Relaxed structures from a DFT study of O on Si's site at the Lomer edge dislocation in Si (Fd-3m)

They can include metastable forms and reference structures, such as a clean host or a free molecule. Learned potentials proposed many of the starting structures, and made any amorphous part.

The defect in the dipole's cell (OSi559), relaxed in r2SCAN:
560
Lattice="19.118 -19.3038 -1.9265 19.1181 19.3038 1.9234 0 0 15.3992" pbc="T T T"
Si 29.312 -4.732 -0.308
Si 19.209 -17.245 0.003
Si 21.223 -15.866 0.001
Si 17.415 -15.818 0.011
Si 15.891 -11.682 0.001
Si 19.628 -11.738 0.001
Si 23.461 -11.744 0.003
Si 12.125 -11.559 0.001
Si 25.438 -10.389 0.005
Si 10.194 -10.294 0
Si 14.048 -10.295 0
Si 17.78 -10.321 0
Si 21.549 -10.347 0
Si 8.275 -6.475 0
Si 12.112 -6.474 -0.001
Si 15.819 -6.313 0
Si 19.517 -6.198 -0.001
Si 23.377 -6.175 -0.003
Si 27.312 -6.086 -0.035
Si 31.312 -6.086 -0.035
Si 10.193 -5.239 0
Si 6.494 -5.025 0
Si 13.893 -5.025 -0.001
Si 17.567 -4.816 -0.002
Si 21.375 -4.807 -0.003
Si 25.262 -4.75 -0.007
Si 33.362 -4.75 -0.008
Si 9.004 -1.246 -0.001
Si 11.383 -1.247 0
Si 5.42 -0.765 0.001
Si 14.966 -0.764 -0.001
Si 1.559 -0.706 0.002
Si 18.828 -0.706 0.001
Si 22.689 -0.659 0.004
Si 35.935 -0.658 0.003
Si 26.55 -0.461 0.037
Si 32.075 -0.462 0.037
Si 29.312 -3.121 1.691
Si 18.852 -18.593 1.924
Si 17.59 -14.473 1.934
Si 21.396 -14.497 1.927
Si 19.539 -13.099 1.929
Si 23.395 -13.14 1.928
Si 15.824 -12.995 1.925
Si 10.194 -9.013 1.924
Si 14.047 -9.011 1.924
Si 17.778 -8.986 1.925
Si 21.547 -8.955 1.924
Si 25.442 -8.939 1.92
Si 29.312 -8.929 1.916
Si 8.263 -7.749 1.925
Si 12.124 -7.748 1.924
Si 15.89 -7.624 1.925
Si 19.621 -7.564 1.924
Si 23.463 -7.57 1.924
Si 27.369 -7.491 1.917
Si 10.193 -3.994 1.924
Si 6.585 -3.724 1.925
Si 13.802 -3.724 1.924
Si 17.381 -3.46 1.923
Si 21.204 -3.436 1.922
Si 25.151 -3.342 1.911
Si 33.474 -3.343 1.911
Si 8.505 -2.479 1.924
Si 11.881 -2.479 1.925
Si 4.991 -2.098 1.925
Si 15.396 -2.098 1.923
Si 19.188 -2.052 1.923
Si 23.043 -2.02 1.92
Si 35.58 -2.019 1.919
Si 27.04 -1.891 1.878
Si 31.584 -1.892 1.878
Si 7.942 1.894 1.926
Si 12.444 1.894 1.925
Si 3.945 2.022 1.927
Si 16.442 2.023 1.926
Si 20.297 2.059 1.927
Si 24.066 2.133 1.95
Si 34.559 2.133 1.948
Si 27.624 2.476 1.915
Si 31 2.475 1.916
Si 10.193 3.109 1.926
Si 6.048 3.343 1.926
Si 14.338 3.342 1.926
Si 18.282 3.438 1.926
Si 22.091 3.485 1.936
Si 25.699 3.721 1.923
Si 32.925 3.721 1.922
Si 29.312 3.993 1.923
Si 8.255 7.475 1.926
Si 12.133 7.474 1.926
Si 16.045 7.559 1.929
Si 19.878 7.565 1.927
Si 23.614 7.622 1.925
Si 27.381 7.745 1.925
Si 10.194 8.914 1.926
Si 14.068 8.915 1.932
Si 17.956 8.955 1.927
Si 21.725 8.983 1.924
Si 25.457 9.008 1.924
Si 23.686 12.991 1.924
Si 16.129 13.129 1.923
Si 19.988 13.105 1.925
Si 18.13 14.496 1.923
Si 21.938 14.487 1.924
Si 19.2 -17.251 3.849
Si 21.217 -15.869 3.849
Si 17.391 -15.843 3.848
Si 15.891 -11.681 3.849
Si 19.634 -11.731 3.849
Si 23.47 -11.73 3.849
Si 12.125 -11.557 3.849
Si 10.193 -10.293 3.849
Si 14.048 -10.294 3.849
Si 17.781 -10.321 3.849
Si 21.554 -10.34 3.849
Si 8.273 -6.474 3.849
Si 12.114 -6.473 3.849
Si 15.824 -6.311 3.849
Si 19.527 -6.195 3.848
Si 23.395 -6.163 3.845
Si 27.353 -6.028 3.829
Si 31.271 -6.028 3.829
Si 10.193 -5.239 3.849
Si 6.491 -5.024 3.849
Si 13.896 -5.024 3.849
Si 17.575 -4.816 3.848
Si 21.391 -4.806 3.847
Si 25.288 -4.735 3.841
Si 33.336 -4.736 3.841
Si 29.312 -4.56 3.752
Si 9.003 -1.246 3.849
Si 11.384 -1.246 3.85
Si 14.973 -0.765 3.849
Si 18.844 -0.709 3.849
Si 22.719 -0.668 3.848
Si 35.905 -0.668 3.846
Si 26.671 -0.556 3.832
Si 31.954 -0.556 3.832
Si 7.547 0.544 3.85
Si 12.839 0.544 3.85
Si 16.78 0.668 3.849
Si 20.653 0.711 3.848
Si 24.527 0.765 3.845
Si 34.098 0.766 3.844
Si 28.121 1.24 3.841
Si 30.503 1.24 3.841
Si 25.61 5.021 3.848
Si 33.014 5.021 3.848
Si 23.681 6.309 3.849
Si 27.392 6.47 3.85
Si 31.232 6.47 3.849
Si 17.958 10.348 3.85
Si 21.727 10.318 3.849
Si 25.458 10.292 3.849
Si 14.064 10.364 3.847
Si 16.043 11.733 3.85
Si 19.883 11.74 3.85
Si 23.615 11.68 3.849
Si 12.137 11.812 3.844
Si 22.123 15.843 3.849
Si 18.301 15.868 3.848
Si 20.317 17.252 3.848
Si 25.449 -10.365 3.85
Si 5.413 -0.766 3.85
Si 1.543 -0.709 3.85
Si 3.607 0.668 3.85
Si 10.193 4.57 3.852
Si 6.171 4.74 3.851
Si 14.216 4.739 3.852
Si 18.109 4.807 3.853
Si 21.916 4.83 3.86
Si 29.312 5.233 3.851
Si 8.232 6.033 3.853
Si 12.155 6.033 3.853
Si 16.11 6.163 3.855
Si 19.967 6.204 3.855
Si 18.851 -18.594 5.773
Si 17.59 -14.474 5.762
Si 21.398 -14.494 5.771
Si 19.539 -13.1 5.768
Si 23.398 -13.134 5.771
Si 15.824 -12.995 5.772
Si 10.194 -9.013 5.774
Si 14.049 -9.01 5.773
Si 17.781 -8.984 5.773
Si 21.553 -8.95 5.773
Si 25.454 -8.922 5.772
Si 29.312 -8.918 5.772
Si 8.262 -7.748 5.774
Si 12.125 -7.748 5.774
Si 15.892 -7.623 5.773
Si 19.625 -7.562 5.773
Si 23.47 -7.562 5.773
Si 27.383 -7.464 5.772
Si 10.193 -3.994 5.774
Si 6.583 -3.724 5.774
Si 13.804 -3.724 5.774
Si 17.386 -3.46 5.773
Si 21.213 -3.436 5.773
Si 25.165 -3.342 5.772
Si 33.46 -3.343 5.772
Si 29.312 -3.113 5.772
Si 8.505 -2.479 5.774
Si 11.882 -2.48 5.774
Si 4.987 -2.1 5.774
Si 15.399 -2.099 5.773
Si 19.195 -2.053 5.773
Si 23.055 -2.022 5.773
Si 35.568 -2.022 5.772
Si 27.059 -1.893 5.772
Si 31.566 -1.893 5.772
Si 7.94 1.894 5.775
Si 12.447 1.894 5.775
Si 3.94 2.021 5.775
Si 16.447 2.021 5.774
Si 20.306 2.053 5.774
Si 24.105 2.094 5.773
Si 34.52 2.095 5.771
Si 27.621 2.467 5.772
Si 31.003 2.466 5.773
Si 10.193 3.109 5.775
Si 6.045 3.342 5.775
Si 14.341 3.341 5.775
Si 18.289 3.435 5.775
Si 22.115 3.46 5.774
Si 25.702 3.717 5.773
Si 32.922 3.717 5.772
Si 29.312 3.981 5.772
Si 8.258 7.487 5.774
Si 12.13 7.487 5.774
Si 16.035 7.572 5.776
Si 19.871 7.573 5.774
Si 23.615 7.622 5.773
Si 27.381 7.746 5.773
Si 10.194 8.932 5.774
Si 14.056 8.938 5.777
Si 17.95 8.963 5.775
Si 21.725 8.983 5.774
Si 25.457 9.009 5.773
Si 23.682 12.993 5.773
Si 16.111 13.14 5.772
Si 19.978 13.109 5.773
Si 18.115 14.498 5.773
Si 21.93 14.487 5.773
Si 19.209 -17.245 7.693
Si 21.223 -15.866 7.694
Si 17.415 -15.819 7.685
Si 15.892 -11.682 7.696
Si 19.63 -11.737 7.694
Si 23.47 -11.731 7.695
Si 12.125 -11.559 7.696
Si 25.449 -10.366 7.694
Si 10.194 -10.294 7.698
Si 14.048 -10.295 7.696
Si 17.781 -10.321 7.696
Si 21.552 -10.344 7.694
Si 8.273 -6.474 7.699
Si 12.113 -6.474 7.698
Si 15.824 -6.311 7.698
Si 19.527 -6.195 7.697
Si 23.396 -6.163 7.699
Si 27.353 -6.028 7.716
Si 31.271 -6.029 7.716
Si 10.193 -5.24 7.699
Si 6.491 -5.025 7.699
Si 13.896 -5.025 7.698
Si 17.575 -4.816 7.698
Si 21.391 -4.806 7.698
Si 25.288 -4.735 7.704
Si 33.336 -4.736 7.704
Si 9.003 -1.246 7.698
Si 11.384 -1.247 7.699
Si 5.413 -0.767 7.699
Si 14.973 -0.766 7.697
Si 1.543 -0.71 7.699
Si 18.844 -0.71 7.698
Si 22.719 -0.669 7.698
Si 35.905 -0.668 7.697
Si 26.671 -0.556 7.713
Si 31.954 -0.556 7.712
Si 7.547 0.543 7.699
Si 12.839 0.543 7.698
Si 3.607 0.667 7.699
Si 16.78 0.668 7.698
Si 20.654 0.71 7.698
Si 24.527 0.765 7.701
Si 34.098 0.765 7.699
Si 28.121 1.24 7.703
Si 30.503 1.24 7.704
Si 10.193 4.574 7.698
Si 6.172 4.742 7.698
Si 14.215 4.742 7.698
Si 18.108 4.809 7.697
Si 21.915 4.83 7.687
Si 25.61 5.02 7.697
Si 33.014 5.02 7.696
Si 29.312 5.233 7.694
Si 8.233 6.038 7.698
Si 12.154 6.038 7.698
Si 16.107 6.168 7.698
Si 19.967 6.204 7.693
Si 23.681 6.308 7.697
Si 27.392 6.469 7.695
Si 31.232 6.47 7.695
Si 21.724 10.32 7.697
Si 25.457 10.293 7.697
Si 14.052 10.381 7.699
Si 17.952 10.353 7.699
Si 16.035 11.741 7.699
Si 19.879 11.742 7.698
Si 23.613 11.68 7.697
Si 12.122 11.839 7.699
Si 22.119 15.843 7.698
Si 18.292 15.868 7.698
Si 20.31 17.25 7.698
Si 29.312 -4.56 7.792
Si 18.871 -18.587 9.62
Si 17.589 -14.474 9.619
Si 21.397 -14.497 9.619
Si 19.538 -13.101 9.62
Si 23.395 -13.14 9.616
Si 15.827 -12.992 9.622
Si 10.194 -9.015 9.623
Si 14.047 -9.012 9.622
Si 17.779 -8.986 9.622
Si 21.546 -8.957 9.62
Si 25.442 -8.94 9.624
Si 29.312 -8.93 9.628
Si 8.263 -7.75 9.623
Si 12.124 -7.749 9.623
Si 15.89 -7.625 9.622
Si 19.621 -7.564 9.621
Si 23.462 -7.572 9.62
Si 27.369 -7.492 9.627
Si 10.193 -3.994 9.624
Si 6.585 -3.724 9.623
Si 13.802 -3.724 9.623
Si 17.381 -3.46 9.622
Si 21.204 -3.437 9.623
Si 25.151 -3.342 9.633
Si 33.473 -3.343 9.633
Si 8.505 -2.479 9.623
Si 11.881 -2.48 9.623
Si 4.991 -2.099 9.624
Si 15.396 -2.098 9.623
Si 19.188 -2.052 9.623
Si 23.043 -2.02 9.625
Si 35.58 -2.02 9.624
Si 7.942 1.895 9.622
Si 12.444 1.894 9.622
Si 3.945 2.022 9.621
Si 16.442 2.023 9.62
Si 20.297 2.058 9.619
Si 24.065 2.133 9.596
Si 34.558 2.133 9.595
Si 27.624 2.475 9.629
Si 31 2.475 9.629
Si 10.193 3.11 9.621
Si 6.048 3.343 9.621
Si 14.338 3.342 9.621
Si 18.283 3.437 9.62
Si 22.091 3.485 9.61
Si 25.699 3.72 9.622
Si 32.925 3.72 9.622
Si 29.312 3.992 9.622
Si 8.258 7.486 9.623
Si 12.13 7.486 9.623
Si 16.036 7.571 9.621
Si 19.876 7.567 9.62
Si 23.613 7.622 9.62
Si 27.38 7.745 9.62
Si 10.194 8.932 9.623
Si 14.056 8.938 9.62
Si 17.953 8.959 9.621
Si 21.724 8.983 9.621
Si 25.457 9.008 9.621
Si 23.682 12.992 9.622
Si 16.111 13.14 9.626
Si 19.978 13.108 9.623
Si 18.115 14.498 9.624
Si 21.93 14.487 9.623
Si 27.04 -1.892 9.667
Si 31.584 -1.892 9.667
Si 29.312 -3.121 9.853
Si 19.209 -17.244 11.547
Si 21.223 -15.865 11.546
Si 17.411 -15.823 11.547
Si 15.892 -11.681 11.548
Si 19.629 -11.738 11.547
Si 23.461 -11.744 11.542
Si 12.126 -11.558 11.548
Si 25.438 -10.389 11.54
Si 10.194 -10.294 11.548
Si 14.048 -10.294 11.548
Si 17.781 -10.321 11.547
Si 21.549 -10.347 11.545
Si 8.274 -6.476 11.548
Si 12.112 -6.476 11.548
Si 15.819 -6.314 11.547
Si 19.517 -6.199 11.546
Si 23.376 -6.176 11.547
Si 10.193 -5.24 11.548
Si 6.494 -5.025 11.548
Si 13.893 -5.025 11.548
Si 17.567 -4.817 11.547
Si 21.375 -4.808 11.548
Si 9.004 -1.247 11.547
Si 11.383 -1.247 11.548
Si 5.42 -0.765 11.548
Si 14.966 -0.765 11.546
Si 1.559 -0.706 11.546
Si 18.828 -0.706 11.545
Si 22.689 -0.659 11.542
Si 35.935 -0.658 11.54
Si 26.549 -0.461 11.507
Si 32.074 -0.462 11.507
Si 7.551 0.545 11.547
Si 12.835 0.545 11.547
Si 3.616 0.67 11.547
Si 16.77 0.671 11.546
Si 20.635 0.716 11.545
Si 24.455 0.825 11.52
Si 34.169 0.825 11.52
Si 10.193 4.57 11.546
Si 6.171 4.739 11.546
Si 14.216 4.739 11.546
Si 18.109 4.807 11.545
Si 21.917 4.829 11.544
Si 25.607 5.024 11.546
Si 33.017 5.024 11.545
Si 29.312 5.241 11.545
Si 8.232 6.033 11.545
Si 12.155 6.033 11.545
Si 16.11 6.163 11.543
Si 19.968 6.202 11.546
Si 23.679 6.311 11.546
Si 27.39 6.472 11.546
Si 31.234 6.473 11.545
Si 17.959 10.346 11.547
Si 21.727 10.318 11.546
Si 25.458 10.291 11.546
Si 16.044 11.731 11.547
Si 19.883 11.739 11.547
Si 23.616 11.679 11.546
Si 22.123 15.843 11.548
Si 18.301 15.867 11.549
Si 20.317 17.252 11.548
Si 27.312 -6.087 11.579
Si 31.312 -6.087 11.579
Si 25.262 -4.75 11.552
Si 33.362 -4.751 11.552
Si 28.116 1.239 11.555
Si 30.508 1.239 11.556
Si 14.064 10.363 11.55
Si 12.137 11.812 11.553
Si 29.312 -4.733 11.852
Si 18.871 -18.587 13.475
Si 17.589 -14.474 13.476
Si 21.397 -14.497 13.473
Si 19.538 -13.101 13.474
Si 23.395 -13.14 13.472
Si 15.827 -12.992 13.474
Si 10.194 -9.015 13.474
Si 14.047 -9.012 13.474
Si 17.777 -8.987 13.473
Si 21.541 -8.96 13.472
Si 25.417 -8.978 13.472
Si 29.312 -8.951 13.472
Si 8.263 -7.749 13.474
Si 12.124 -7.749 13.473
Si 15.889 -7.625 13.473
Si 19.618 -7.564 13.473
Si 23.457 -7.579 13.472
Si 27.334 -7.554 13.472
O 29.312 -4.235 13.472
Si 10.193 -3.996 13.473
Si 6.592 -3.726 13.473
Si 13.795 -3.726 13.473
Si 17.359 -3.462 13.472
Si 21.146 -3.44 13.472
Si 25.009 -3.365 13.472
Si 33.615 -3.364 13.472
Si 8.509 -2.479 13.473
Si 11.878 -2.479 13.474
Si 5.004 -2.097 13.474
Si 15.382 -2.097 13.473
Si 19.154 -2.048 13.473
Si 22.962 -2.016 13.473
Si 35.662 -2.015 13.471
Si 26.616 -1.699 13.472
Si 32.007 -1.7 13.472
Si 7.942 1.895 13.473
Si 12.444 1.894 13.473
Si 3.946 2.023 13.473
Si 16.442 2.023 13.472
Si 20.297 2.059 13.472
Si 24.074 2.127 13.473
Si 34.551 2.128 13.471
Si 27.624 2.485 13.472
Si 31 2.484 13.472
Si 10.193 3.11 13.472
Si 6.048 3.343 13.472
Si 14.338 3.342 13.473
Si 18.282 3.439 13.472
Si 22.095 3.48 13.473
Si 25.697 3.725 13.472
Si 32.927 3.725 13.472
Si 29.312 3.999 13.472
Si 8.255 7.474 13.472
Si 12.133 7.474 13.472
Si 16.044 7.559 13.469
Si 19.877 7.566 13.472
Si 23.613 7.622 13.472
Si 27.38 7.745 13.472
Si 10.194 8.913 13.472
Si 14.068 8.915 13.466
Si 17.956 8.956 13.472
Si 21.725 8.983 13.472
Si 25.457 9.009 13.472
Si 23.686 12.99 13.471
Si 16.13 13.128 13.474
Si 19.988 13.104 13.472
Si 18.13 14.496 13.474
Si 21.938 14.486 13.473
Si 7.551 0.545 15.399
Si 12.835 0.546 15.399
Si 3.617 0.671 15.4
Si 16.77 0.671 15.399
Si 20.634 0.717 15.4
Si 24.455 0.825 15.424
Si 34.17 0.826 15.423
Si 28.116 1.239 15.388
Si 30.509 1.238 15.389
Si 10.193 4.568 15.399
Si 6.17 4.738 15.399
Si 14.216 4.737 15.399
Si 18.109 4.806 15.399
Si 21.917 4.828 15.401
Si 25.607 5.024 15.398
Si 33.017 5.024 15.398
Si 29.312 5.241 15.399
Si 8.232 6.03 15.399
Si 12.155 6.03 15.399
Si 16.11 6.163 15.399
Si 19.968 6.202 15.399
Si 23.679 6.311 15.398
Si 27.39 6.473 15.398
Si 31.234 6.473 15.398
Si 14.089 10.326 15.398
Si 17.964 10.342 15.399
Si 21.729 10.317 15.398
Si 25.459 10.291 15.398
Si 12.172 11.75 15.398
Si 16.048 11.724 15.399
Si 19.886 11.739 15.398
Si 23.617 11.679 15.398
Si 22.146 15.841 15.398
Si 18.36 15.864 15.398
Si 20.351 17.256 15.397
